amorphous Si3N4 film surface with NH2 and NH site densities of 4.3 and 4.3 nm⁻², respectively, reaction N-H* + SiMe2(tBu)(NMe2) → N-SiMe2(tBu)* + HNMe2 (SiMe2(tBu)(NMe2) = (tert-butyl)(dimethylamino)dimethylsilane), 1.16 nm² supercell | r2SCAN+rVV10 (remark: its edge-sharing tetrahedra may be unusually reactive; one patch of a glass that a learned potential made; the slab has a lower form) | newly formed Si-N bond length in the product: 1.74 Å